{"compound": "aqueous Si(OH)₂F-OSiH₃ + H₃PO₄ reaction (Si–O cleavage, SiO₂ cluster model)", "system": "no further explicit waters, etchant at 1 mol/L, associative path", "method": "PBE0-D3(BJ)/SMD//B3LYP-D4", "remark": "this method missed its lab check", "Gibbs energy barrier at 25 °C (largest rise from the reactants or any minimum reached first) [kJ/mol]": 56.4, "log10 of the Eyring rate per bond in s⁻¹ (25 °C, 1 mol/L of etchant)": 2.9}
{"compound": "OH-terminated α-cristobalite SiO₂(101), 4.9 single SiOH/nm²", "system": "reaction O-SiH2(NHtBu)* + O3 → O-SiH(NHtBu)(OOOH)* (oxidant's insertion; following O-H* + SiH2(NHtBu)2 → O-SiH2(NHtBu)* + tBuNH2; the grafted Si is bonded to one O of the surface), 1.63 nm² cell", "method": "HSE06-D3(BJ)//r²SCAN+rVV10", "remark": "not checked against measurements", "adsorption energy before reaction (negative if bound) [eV]": -0.21, "reaction energy (from the separated reactants to the product) [eV]": -3.74, "reaction energy (from the separated reactants to the product, at the best site found) [eV]": -3.93}
{"compound": "aqueous Al(OH)₂(H₂O)-AsH₂ + HF reaction (Al–As cleavage, AlAs cluster model)", "system": "3 further explicit waters, etchant at 1 mol/L, a path on which the metal first binds the new group", "method": "ωB97M-V/SMD//B3LYP-D4", "remark": "this method missed its lab check; the metal has fewer neighbors than in many solids, so may react far more easily than its film; the metal may hold too few waters; ωB97M-V's barriers on metals are below measured ones", "gas-phase electronic part of the Gibbs energy barrier at 25 °C [kJ/mol]": 58.6, "continuum solvation part of the Gibbs energy barrier at 25 °C [kJ/mol]": 0.0, "zero-point part of the Gibbs energy barrier at 25 °C [kJ/mol]": -10.7, "thermal enthalpy part of the Gibbs energy barrier at 25 °C [kJ/mol]": -3.0, "entropic (-TΔS) part of the Gibbs energy barrier at 25 °C [kJ/mol]": 7.8}
{"compound": "bixbyite yttrium sesquioxide", "system": "Si_Y–V_O pair, charge +2, spin 1/2, on the Y site with 6 O at a mean 2.28 Å, about C1 symmetry, nucleus: O with 1 Si at 1.68 Å and 3 Y at 2.51 to 2.80 Å, 4.21 Å from the atom with the most spin", "method": "hybrid DFT (HSE06)", "net p spin on the atom (in its PAW sphere) [electrons]": 0.007}
{"compound": "reactant adduct in the vapor-phase protolysis step InF₃ + H₂O₂ → In(OOH)F₂ + HF", "system": "singlet", "method": "ωB97X-D3(BJ)", "In-F distance (bond that the reaction breaks) [Å]": 1.97, "In-F Mayer bond order (bond that the reaction breaks)": 0.73, "H-O distance (bond that the reaction breaks) [Å]": 0.99, "H-O Mayer bond order (bond that the reaction breaks)": 0.91, "In-O distance (bond that the reaction forms) [Å]": 2.27, "In-O Mayer bond order (bond that the reaction forms)": 0.37}
{"compound": "NO adsorbed on the Si/Ti termination of Ti₅Si₃(0001)", "method": "detailed balance with unit sticking on optB88-vdW//rev-vdW-DF2", "remark": "the same calculation in rev-vdW-DF2 missed its lab check on binding energies; the program warned about an electronic state", "log10 of the desorption rate constant in s⁻¹ (200 °C)": -32.4, "log10 of the desorption rate constant in s⁻¹ (300 °C)": -23.8, "log10 of the desorption rate constant in s⁻¹ (400 °C)": -17.8}
{"compound": "ABC-type thermal ALD of Ni₂Si (A = Ni(PF₃)₄, B = Si₂Cl₆, C = H₂) on the Ni-terminated δ-Ni₂Si(100) surface in the b < a < c cell setting", "system": "doses: 10 Pa for 2 s then 100 Pa for 10 s then 100 Pa for 10 s, with 5 s purges", "method": "a mean-field microkinetic model on optB88-vdW//rev-vdW-DF2 (worse than guessing on published processes)", "remark": "this model missed its lab check; growth from the precursor alone may be false; unlimited, CVD-like growth from an endless supply of gas, off the film's composition, with solid Ni12P5 favoured", "net Ni growth per cycle (100 °C) [atoms/nm²]": 0.83}
{"compound": "SrTiO₃ (perovskite, 8 f.u. cell, 1 Nd in place of Sr, 1 Al in place of Ti)", "system": "one quasi-random cell, stress-free, space group P1, pseudocubic axes a ≤ b ≤ c", "method": "DFT (LDA)", "remark": "not checked against measurements; omits the quantum motion that keeps real SrTiO3 non-polar; includes local shifts around the defects", "mean polar displacement of Ti along a [Å]": 0.001, "mean polar displacement of Ti along b [Å]": 0.014, "mean polar displacement of Ti along c [Å]": 0.014}
{"compound": "TiN(111), with a full layer of NH in the places of the next N", "system": "reaction N-H* + SiH2(NEt2)2 → N-SiH2(NEt2)* + HNEt2 (first ligand exchange), 0.93 nm² cell", "method": "RPBE//r²SCAN+rVV10", "remark": "r2SCAN+rVV10 missed its lab check on barriers; a higher saddle may lie on the way; crowded by its periodic images", "activation barrier (from the adsorbed state) [eV]": 1.65, "transition-state energy (relative to the separated reactants) [eV]": 2.20}
{"compound": "baddeleyite-type hafnium(IV) oxide", "system": "Sn_Hf–Hᵢ pair, net spin 1 μB at charge 0 and 0 μB at charge -1, in a metastable form at charge -1", "method": "DD-r²SCAN", "remark": "one charge is never the lowest (negative U); such values missed their lab check", "relaxation energy (charge 0, from the geometry of charge -1) [eV]": 1.26, "Huang Rhys factor (charge 0, from the geometry of charge -1)": 24, "effective phonon energy (charge 0, along the 0/-1 configuration coordinate) [meV]": 47, "relaxation energy (charge -1, from the geometry of charge 0) [eV]": 1.20, "Huang Rhys factor (charge -1, from the geometry of charge 0)": 25, "effective phonon energy (charge -1, along the 0/-1 configuration coordinate) [meV]": 43}
{"compound": "amorphous InGaZnO_x (In/Ga/Zn molar ratio 2/1/1)", "system": "O atom (bonded to 1 In, 1 Ga and 2 Zn; 3.04 Å from the defect) at an O vacancy holding one H (charge -1; as H on metal; the missing O was bonded to 1 Ga and 2 Zn; nearest metals Zn at 1.6 Å, Ga at 1.6 Å, Zn at 2.6 Å, Zn at 2.7 Å and Zn at 3.4 Å)", "method": "LAK on r²SCAN geometries", "remark": "such values missed their lab check; a learned potential made the glass; it may ionize in a larger cell; metals trap two of the electrons, and in HSE06 such forms are almost never as stable as charge +1", "quadrupole coupling C_Q of ¹⁷O [MHz]": 2.00}
{"compound": "Ta replacing Si at the coincidence-lattice interface between Si-terminated CoSi₂(111) and N-terminated TaN(0001) in the WC structure", "system": "one solute atom per 0.86 nm², matched at 7:12 surface cells, rotated by 10.9°, TaN strained by -2.2% and -2.2%", "method": "DFT-PBEsol", "remark": "not checked against measurements; an idealized interface, with no sites tried inside the TaN; a lower structure may exist; the clean interface may be only metastable", "segregation energy from a substitutional site in bulk CoSi2 (negative if bound) (most stable site) [eV]": -1.63}